Simulation summary

interstitial H in amorphous In-Ti oxide (In:Ti = 5:1), 155-atom sample no. 5, Fermi level at the conduction band minimum, against ½H2 by r²SCAN (remark: a learned potential made the glass; not checked against measurements) -> formation energy at the most stable site (charge +1) -1.16 eV, formation energy at the most stable site (charge -1, counting only the hydride at -1) 0.91 eV
an extra Co atom in amorphous TeO2, charge +2, Fermi level at mid-gap, mean over cells' lowest sites by r2SCAN+rVV10 on r2SCAN geometries (remark: not checked against measurements; a learned potential made the glass) -> solution energy (against bulk Co) -0.50 eV, solution energy (against a free Co atom) -5.40 eV
Nb [Im-3m], free-standing 0.7 nm thick (110) film, 3 atomic layers, with 6.4 N atoms/nm² adsorbed in an ordered layer on the top face, 300 K, current along [001] by RPBE on rescaled r2SCAN geometries (remark: not checked against measurements) -> ballistic conductance per width (Fermi level shifted by -0.2 eV) 10.5 G₀/nm, ballistic conductance per width (Fermi level shifted by -0.1 eV) 10.7 G₀/nm, ballistic conductance per width (Fermi level shifted by +0.1 eV) 10.1 G₀/nm, ballistic conductance per width (Fermi level shifted by +0.2 eV) 10.8 G₀/nm
W_6 adsorbed on pristine rutile TiO2(110), lowest-energy isomer identified, without surface reaction by HSE06+D3(BJ)//r2SCAN+rVV10 (remark: the same calculation in r2SCAN+rVV10 missed its lab check; rests on an intact structure that is metastable against reacting with the surface; the program warned about an electronic state; depends on the slab's thickness) -> binding energy per atom against isolated adatoms (positive if bound) 2.37 eV, energy to split into adsorbed clusters of 4 and 2 atoms 3.54 eV
solid Cr(C8H12BN)(CO)3 (C8H12BN has SMILES C1=CB2CCCCN2C=C1), molecular crystal, space group P21/c, 4 formula units per primitive cell by r2SCAN-D4//rev-vdW-DF2 (remark: the same calculation in rev-vdW-DF2 missed its lab check on differences between like compounds; melting and decomposition are ignored; this method overstates metal-organics' vapor pressures, on average over tenfold) -> log10 of the vapor pressure in Pa (25 °C) -2.4, log10 of the vapor pressure in Pa (100 °C) 1.4, log10 of the vapor pressure in Pa (150 °C) 3.1, log10 of the vapor pressure in Pa (200 °C) 4.5, sublimation temperature at a vapor pressure of 1 Torr 393 K
the fifth transition state in the aqueous cleavage of the Si-N bond of Si(NH2)3-NHSi(OH)3 (a cluster model of silicon nitride) by HF with H3O⁺, 3 further explicit waters, etchant at 1 mol/L, its parts already together, associative path; at this point: H transfer by B3LYP-D4/C-PCM -> Si-N distance (bond to the leaving group) 1.893 Å, magnitude of the imaginary frequency 418 cm-1
stepped 4H-SiC(000-1) surface with bilayer steps, H-terminated except at the reaction site, reaction SiF4(g) → SiF3* + F* (dissociative adsorption; SiF3 goes to the Si atom and F to the C atom) at an atom of a step's edge and the lower terrace's nearest (bare Si and bare C), periodic surface cell, 2.62 nm² by transition-state theory on rev-vdW-DF2//r2SCAN+rVV10 (remark: r2SCAN+rVV10 missed its lab check on barriers; a barrierless path may exist; a lower path may exist) -> log10 of the rate of crossing the barrier in s⁻¹ (from the gas at 1 Torr, per free site, 1100 °C) 0.9, log10 of the rate of crossing the barrier in s⁻¹ (from the gas at 1 Torr, per free site, 1350 °C) 1.3, log10 of the rate of crossing the barrier in s⁻¹ (from the gas at 1 Torr, per free site, 1600 °C) 1.6
CH3OH* → CH3O* + H* on acac-precovered Ru(0001) (2.5 acac/nm²), 1.59 nm² cell, acac: acetylacetonate by RPBE//rev-vdW-DF2 (remark: the reactant is unbound in this method, so this means little) -> activation barrier from the adsorbed reactant 1.18 eV
amorphous oxide of Ga and Zn in the atomic ratio 5:1, O atom (bonded to 2 Ga and 1 Zn; 3.23 Å from the defect) at an O vacancy (charge +2; the missing O was bonded to 3 Ga; nearest metals Ga at 1.9 Å, Ga at 2.8 Å, Ga at 2.9 Å, Ga at 3.1 Å and Ga at 3.6 Å) by r²SCAN (remark: not checked against measurements; a learned potential made the glass; includes a lasting rearrangement of the glass; without the cell's charged background, about 0.2 eV higher per unit of positive charge; with the core hole its sign may differ) -> initial-state O 1s binding-energy shift (relative to its element's mean in the defect-free film) 0.13 eV, initial-state O 1s binding-energy shift (relative to the same atom without the defect) -0.17 eV
CHF3 adsorbed on the bare (111) facet of Pt, not dissociated, surface concentration 0.94E14 cm-2 by r2SCAN+rVV10 -> shortest nonbonded distance from adsorbate H to surface Pt 2.76 Å, largest change in C-H bond length on adsorption 0.005 Å, largest change in C-F bond length on adsorption -0.005 Å
gaseous GeH3Cl, name: chlorogermane by binary-encounter-Bethe (BEB) theory on G0W0 levels//ωB97X-D3(BJ) (remark: not checked against measurements) -> electron-impact ionization rate coefficient (Maxwellian electrons, kT = 2 eV) 1.5e-16 m³/s, electron-impact ionization rate coefficient (Maxwellian electrons, kT = 3 eV) 1.5e-15 m³/s, electron-impact ionization rate coefficient (Maxwellian electrons, kT = 5 eV) 1.1e-14 m³/s, electron-impact ionization rate coefficient (Maxwellian electrons, kT = 10 eV) 6e-14 m³/s
an O vacancy with added N near the interface of SiO2 on the polar faces of Al0.25Ga0.75N, 1.0 Å into the amorphous SiO2 from interface 1, the metal face, (0001), of Al0.25Ga0.75N against SiO2 by HISS (remark: one site in one model; the same calculation in HSE06 missed its lab check) -> transition level above valence band of Al0.25Ga0.75N (+3/+2) 0.05 eV, transition level above valence band of Al0.25Ga0.75N (+2/+1) 1.07 eV, transition level above valence band of Al0.25Ga0.75N (+1/0) 1.92 eV, transition level above valence band of Al0.25Ga0.75N (0/-1) 3.20 eV
rhombohedral perovskite lanthanum aluminium oxide, Zn_Al defect, charge -1, atom: Al with 6 O at 1.83 to 1.92 Å, 3.8 Å from the defect by PBEsol ΔSCF on r2SCAN geometries (remark: such values missed their lab check, which had only other elements) -> core-level Al 2p binding-energy shift (relative to the perfect crystal) -0.27 eV
clean Ta(110), ordered monolayer of the sulfonic acid C6H6O3S (R-SO3H → RSO3* + ½ H2, R = phenyl), 5.21 molecules per square nanometre, with 2 in the computational cell by rev-vdW-DF2 (remark: this kind of calculation missed its lab check; such tilts were far too large; a packing with broken molecules is lower, so the layer may not last) -> mean tilt of the tails from the surface normal 12 degrees
a-SiO2 with F coverage of 4.1 nm⁻², O atom (bonded to H and P; donating an H bond to O) of intact adsorbed BuPO3H2, surface concentration Γ = 0.69 nm⁻² by HSE06 ΔSCF on r2SCAN+rVV10 geometries (remark: its lab check passed, but had no case like this; one small patch, and a learned potential made the glass; the surface is metastable, as it has a lower form) -> core-level O 1s binding energy (from the vacuum level of the adsorbate-free surface, calibrated to one measured line) 539.83 eV, core-level O 1s binding-energy shift (relative to the substrate's own line) 1.03 eV
amorphous oxide of In and Zn in the atomic ratio 1:3, O atom (bonded to 2 In and 2 Zn; 3.33 Å from the defect) at interstitial H (charge +1; as a hydroxyl; nearest metals Zn at 2.4 Å, Zn at 2.4 Å, Zn at 2.6 Å, Zn at 2.6 Å and In at 2.6 Å) by r²SCAN (remark: such values missed their lab check; a learned potential made the glass) -> quadrupole coupling C_Q of ¹⁷O 2.40 MHz, field-gradient asymmetry η 0.59
amorphous phase of In-Ga-Zn-O with 1:3:6 cation stoichiometry, O atom (bonded to 2 Ga and 2 Zn; 3.67 Å from the defect) at interstitial H (charge -1; as a hydroxyl; nearest metals Ga at 2.5 Å, Zn at 2.5 Å, In at 3.0 Å, In at 3.0 Å and Ga at 3.0 Å) by HSE06 on r2SCAN geometries (remark: such values missed their lab check; a learned potential made the glass; it may ionize in a larger cell; metals trap two of the electrons, and in HSE06 such forms are almost never as stable as charge +1) -> quadrupole coupling C_Q of ¹⁷O 2.09 MHz
bixbyite yttrium sesquioxide, Ni_Y defect, at the Y site with 6 O neighbors (average distance 2.28 Å), spin moment 2 μB in the -1 charge state and 1 μB in the -2 charge state, with the -1 charge state in a metastable structure by HSE06 (remark: one vibration describes it poorly; the host also self-traps holes; such values missed their lab check) -> emission width at 0 K (hole capture at charge -2) 0.47 eV
non-crystalline InGaZnO4, In atom (bonded to 5 O; to 6 O without the defect; 2.66 Å from the defect) at an O vacancy (charge +2; the missing O was bonded to 2 In and 2 Ga; nearest metals In at 2.2 Å, Ga at 2.3 Å, Ga at 2.4 Å, In at 2.7 Å and Ga at 3.3 Å) by r²SCAN (remark: not checked against measurements; a learned potential made the glass; without the cell's charged background, about 0.2 eV higher per unit of positive charge; with the core hole its sign may differ) -> initial-state In 1s binding-energy shift (relative to its element's mean in the defect-free film) 0.35 eV, initial-state In 1s binding-energy shift (relative to the same atom without the defect) 0.38 eV
the aqueous cleavage of the Ge-N bond of GeF3-NH2 (a cluster model of the oxidised surface of a nitride of Ge) by water, 3 further explicit waters, in pure water, associative path by ωB97M-V/SMD//B3LYP-D4 (remark: this method missed its lab check) -> Gibbs energy of the reactant complex relative to the separated reactants (25 °C) 27.1 kJ/mol, Gibbs energy of the first intermediate relative to the separated reactants (adduct, 25 °C) -18.9 kJ/mol, Gibbs energy of the second transition state relative to the separated reactants (H transfer, 25 °C) -14.4 kJ/mol, Gibbs energy of the second intermediate relative to the separated reactants (adduct, 25 °C) -21.7 kJ/mol, Gibbs energy of the third transition state relative to the separated reactants (2 H transfers, 25 °C) -16.5 kJ/mol, Gibbs energy of the third intermediate relative to the separated reactants (adduct, 25 °C) -53.4 kJ/mol
Ta(NMe2)5 adsorbed on fluorinated wurtzite ZnO(10-10), with 11.9 F per nm², not dissociated, surface concentration 0.50E14 cm-2 by r2SCAN+rVV10 (remark: the gap nearly closes, so it's sensitive to the cell and method; the surface is metastable, as it has a lower form; a bond of the surface opens) -> shortest bond from adsorbate Ta to surface F 2.29 Å, shortest bond from adsorbate N to surface Zn 1.95 Å, largest change in Ta-N bond length on adsorption 0.290 Å, largest change in C-N bond length on adsorption 0.035 Å, largest change in C-H bond length on adsorption -0.016 Å
ordered Hf0.5Zr0.5O2 [#7], N_O-Ti_Hf associate, polar orthorhombic phase, Hf and Zr in alternate (001) planes, charge 0, spin 1/2, on the O site with 2 Hf and 1 Zr at a mean 2.11 Å, about C1 symmetry, nucleus: Zr with 6 O at 2.02 to 2.27 Å and 1 N at 2.29 Å, 2.29 Å from the atom with the most spin by HSE06 (remark: hardly checked against measurements for such a metal; this charge is never the stable one; the isotropic part is numerically unsure by about 3 MHz; the isotropic part lacks core polarization) -> principal ⁹¹Zr hyperfine value (smallest in size) 6.81 MHz, principal ⁹¹Zr hyperfine value (middle in size) 8.26 MHz, principal ⁹¹Zr hyperfine value (largest in size) 8.77 MHz
palladium at the coincidence-lattice interface of ruthenium (0001) with the titanium-terminated (111) face of TiN, solute coverage 1 atom per 1.01 nm², 16:13 coincidence cell, 13.9° rotation, TiN strained 0.3% and 0.3% by RPBE (remark: the same calculation in r2SCAN missed its lab check; an idealized interface, with no sites tried inside the TiN; the conductor would break within itself first) -> Rice-Wang change in the work of separation per solute atom (negative if embrittling) (solute on the TiN fracture surface) -0.92 eV
interstitial oxygen near the interface between amorphous HfO2 and monolayer WSe2, 0.1 Å into the monolayer WSe2 from interface 1, bonded to 1 Hf + 1 Se at charge 0, bonded to 3 Hf at charge -2 by HISS (remark: one site in one model; shallow levels aren't counted; the defect moves or rebonds away from this site; its depth differs with its charge) -> stable charge across the gap of monolayer WSe2 -2 e
Ga on Zr's site in amorphous ZrB2, mean over sites by PBEsol on r2SCAN geometries (remark: not checked against measurements; a learned potential made the glass; some hops differ from the host atom's; only 2 sites gave a value; sites were chosen for an easy hop of the host's atom) -> activation energy of the vacancy hop relative to Zr's own (barrier difference less binding) -0.79 eV
single O vacancy near where Al2O3 meets the In-terminated (001) face of InP, 4.6 Å into the amorphous Al2O3 from interface 1, the upper cation-terminated (001) face of InP against Al2O3, at a site bonded to 3 Al by HSE06 (remark: one site in one model; a charge may be bound only by the small cell; a lower structure may be missing; this method missed its lab check) -> effective correlation energy U (charge +1) -0.30 eV
clean (-111)-oriented monoclinic ZrO2 surface, C atom (in CH3S; bonded to 3 H and S) of reacted MeSH (split into CH3S (on Zr) and H (on O)), surface concentration Γ = 0.75 nm⁻² by r2SCAN ΔSCF on r2SCAN+rVV10 geometries (remark: not checked against measurements; other products may be lower) -> core-level C 1s binding-energy shift (relative to C bonded to 3 H and S in gaseous MeSH) -1.54 eV, initial-state part of the C 1s shift (relative to C bonded to 3 H and S in gaseous MeSH) 0.20 eV, final-state (screening) part of the C 1s shift (relative to C bonded to 3 H and S in gaseous MeSH) -1.74 eV
clean hexagonal La2O3(0001), etch step *OH + *OH → *O + H2O(g) (H2O forming from OH and a neighbouring OH; once the site has reacted with 2 HBr), supercell cross-section 1.20 nm² by rev-vdW-DF2//r2SCAN+rVV10 (remark: not checked against measurements; the initial surface may have a lower form; the product is barely a minimum) -> reverse barrier (from the adsorbed products) 0.01 eV
F/Si(100)-(2×1) with F-Si-Si-F dimers, etch step (*Si)SiF3 + Br2(g) → *SiBr + SiBrF3(g) (Br2 breaking the last Si-Si back bond; once the site has reacted with 2 F2), supercell cross-section 1.18 nm² by RPBE//r2SCAN+rVV10 (remark: not checked against measurements) -> adsorption energy before reaction (negative if bound) 0.19 eV
adsorbed GeH4 on a bare monoclinic HfO2 (001) surface, not dissociated, surface concentration 0.95E14 cm-2 by ωB97M-V//r2SCAN+rVV10 (remark: not checked against measurements; the surface is metastable, as it has a lower form; at best metastable, as a reacted form is lower in r2SCAN+rVV10) -> adsorption energy (negative if bound) -0.57 eV
β-trisilicon tetranitride [#176], B_Si-Hf_Si associate, charge 0, spin 1/2, about Cs symmetry, nucleus: N with 1 B at 1.59 Å, 1 Si at 1.76 Å and 1 Hf at 2.04 Å, with the most spin by DD-PBE0 on HSE06 geometries -> isotropic ¹⁴N hyperfine coupling a 25.1 MHz, axial ¹⁴N hyperfine coupling b (A∥ = a + 2b) 34.7 MHz, quadrupole coupling eQVzz/h of ¹⁴N 4.45 MHz, net spin on the atom (in its Voronoi cell) 0.704 electrons
H-terminated Ge(111) (one H per surface Ge atom), etch step (*Ge)SiH2F → *GeH + SiHF(g) (SiHF leaving), supercell cross-section 1.25 nm² by RPBE//r2SCAN+rVV10 (remark: r2SCAN+rVV10 missed its lab check on barriers; the products lie above the transition state; the saddle covers only part of the step) -> activation barrier 1.80 eV, overall barrier (largest rise from any state to a later one, desorption included) 2.05 eV